Calculated properties

| compound | space group | method | energy above the convex hull [meV/atom] | E_coh [eV atom⁻¹] | D_calc [g/cc] | formation energy E_f calculated with spin–orbit coupling (SOC) [eV atom⁻¹] |
|---|---|---|---|---|---|---|
| Cs2KSn2Br7 | I4/mmm | r2SCAN+rVV10 | 53 | 3.06 | 3.80 | -1.401 |